scalar-relativistic r2SCAN predicts that a pair of neutral Ne and Pd atoms in vacuum (lowest electronic state found, relative to the separate atoms) (remark: not checked against measurements) has a V(r = 0.2 Å) of 8578.5 eV, a V(r = 0.25 Å) of 5281.7 eV, a V(r = 0.3 Å) of 3444.1 eV, a V(r = 0.35 Å) of 2370.1 eV, a V(r = 0.4 Å) of 1701.4 eV and a V(r = 0.45 Å) of 1242.8 eV.

scalar-relativistic Hartree-Fock predicts that a pair of neutral Se and Sn atoms in vacuum (lowest electronic state found, relative to the separate atoms) (remark: not checked against measurements) has a V(r = 0.7 Å) of 842.0 eV, a V(r = 0.8 Å) of 516.5 eV, a V(r = 0.9 Å) of 315.7 eV, a V(r = 1 Å) of 196.1 eV, a V(r = 1.1 Å) of 125.0 eV and a V(r = 1.2 Å) of 81.36 eV.

scalar-relativistic LDA predicts that a pair of neutral S and Se atoms in vacuum (lowest electronic state found, relative to the separate atoms) (remark: not checked against measurements) has a V(r = 0.2 Å) of 10175.6 eV, a V(r = 0.25 Å) of 6270.9 eV, a V(r = 0.3 Å) of 4057.2 eV, a V(r = 0.35 Å) of 2760.5 eV, a V(r = 0.4 Å) of 1965.9 eV and a V(r = 0.45 Å) of 1450.5 eV.

scalar-relativistic PBE0 gives a pair of neutral Si and Kr atoms in vacuum (lowest electronic state found, relative to the separate atoms) (remark: not checked against measurements) a V(r = 1.1 Å) of 73.15 eV, a V(r = 1.2 Å) of 50.09 eV, a V(r = 1.3 Å) of 34.01 eV, a V(r = 1.4 Å) of 22.97 eV, a V(r = 1.5 Å) of 15.48 eV and a V(r = 1.6 Å) of 10.43 eV.

scalar-relativistic Hartree-Fock gives an isolated pair of neutral Cr and Xe atoms (lowest electronic state found, relative to the separate atoms) (remark: not checked against measurements) a V(r = 1.3 Å) of 59.64 eV, a V(r = 1.4 Å) of 41.88 eV, a V(r = 1.5 Å) of 29.85 eV, a V(r = 1.6 Å) of 21.18 eV, a V(r = 1.8 Å) of 10.72 eV and a V(r = 2 Å) of 5.481 eV.

scalar-relativistic Hartree-Fock gives a pair of neutral Na and Te atoms in vacuum (lowest electronic state found, relative to the separate atoms) (remark: not checked against measurements) a V(r = 2.2 Å) of 0.419 eV and a V(r = 2.4 Å) of -0.629 eV.

scalar-relativistic LDA predicts that an isolated pair of neutral Ne and Ir atoms (lowest electronic state found, relative to the separate atoms) (remark: not checked against measurements) has a V(r = 0.6 Å) of 614.7 eV, a V(r = 0.7 Å) of 350.7 eV and a V(r = 0.8 Å) of 210.3 eV.

scalar-relativistic PBE0 predicts that a pair of neutral Kr and Ba atoms in vacuum (lowest electronic state found, relative to the separate atoms) (remark: not checked against measurements) has a V(r = 3.75 Å) of 0.094 eV and a V(r = 4 Å) of 0.055 eV.

scalar-relativistic Hartree-Fock predicts that a pair of neutral K and Hg atoms in vacuum (lowest electronic state found, relative to the separate atoms) (remark: not checked against measurements) has a V(r = 1.3 Å) of 55.00 eV, a V(r = 1.4 Å) of 38.83 eV, a V(r = 1.5 Å) of 27.83 eV, a V(r = 1.6 Å) of 20.26 eV, a V(r = 1.8 Å) of 11.22 eV and a V(r = 2 Å) of 6.475 eV.

scalar-relativistic r2SCAN gives an isolated pair of neutral I and Cs atoms (lowest electronic state found, relative to the separate atoms) (remark: not checked against measurements) a V(r = 0.8 Å) of 815.3 eV, a V(r = 0.9 Å) of 529.0 eV, a V(r = 1 Å) of 349.7 eV, a V(r = 1.1 Å) of 238.4 eV, a V(r = 1.2 Å) of 167.0 eV and a V(r = 1.3 Å) of 119.2 eV.

scalar-relativistic PBE0 predicts that a pair of neutral H and Rh atoms in vacuum (lowest electronic state found, relative to the separate atoms) (remark: not checked against measurements) has a V(r = 0.05 Å) of 8504.5 eV, a V(r = 0.07 Å) of 5316.1 eV, a V(r = 0.1 Å) of 3100.6 eV, a V(r = 0.125 Å) of 2144.3 eV, a V(r = 0.15 Å) of 1554.8 eV and a V(r = 0.2 Å) of 910.7 eV.

scalar-relativistic r2SCAN gives a pair of neutral K and Au atoms in vacuum (lowest electronic state found, relative to the separate atoms) (remark: not checked against measurements) a V(r = 0.3 Å) of 8622.5 eV, a V(r = 0.35 Å) of 5799.2 eV, a V(r = 0.4 Å) of 4009.2 eV, a V(r = 0.45 Å) of 2835.5 eV, a V(r = 0.5 Å) of 2057.2 eV and a V(r = 0.6 Å) of 1156.7 eV.